First-principles data

compound & space group & case & functional & remark & lowest optical phonon at the zone centre (negative if imaginary) [cm⁻¹] \\
\hline
Sn8IrZn3 & Pm-3m & - & MACE-MPA-0 (machine-learned potential) & - & 41.74 \\
SrCaRh4Sn4 & Cmmm & +3% uniaxial strain along [001] & r2SCAN meta-GGA & - & 56.45 \\
InAuNi2 & P4/mmm & - & HSE12s & - & 101.1 \\
SiSSe & Ima2 & +1% biaxial strain parallel to (010) & rVV10 & doubtful: it relaxed to a cell whose proportions differ from the given one's by over 8% & 64.60 \\
GaCa4P & P4/mmm & - & PET-MAD-S 1.6 (machine-learned potential) & - & 60.00 \\
GePtO4 & P2/m & - & DFT (PBEsol) & - & 141.5 \\
Cr3V2 & I4/mmm & -0.5% biaxial strain parallel to (110) & MACE-MPA-0 (machine-learned potential) & - & 134.3 \\
L10 CuAu & P4/mmm & - & EAM (force field) & - & 148.2 \\
In3Pd2Ni & P-3m1 & - & HSE12s & - & 65.46 \\
Ni6VTa & Cmmm & uniaxially strained by +3% along [100], zero transverse strain & PET-OMAD-S (machine-learned potential) & - & 109.1 \\
BaCu4As2 & Cmmm & - & MACE-MPA-0 (machine-learned potential) & - & 36.58 \\
Ni3Ba & R-3m & - & SevenNet-0 (machine-learned potential) & - & 56.00 \\